First-principles data

1. AlCuZn2 (P63/mmc): PET-MAD-S 1.6 (machine-learned potential) C44 12.15 GPa, VRH Poisson's ratio 0.394, polycrystalline longitudinal sound velocity 4.385 km s⁻¹, transverse wave speed c_T in a polycrystalline solid 1.834 km s⁻¹, elastic Debye temperature θ_D 253.7 K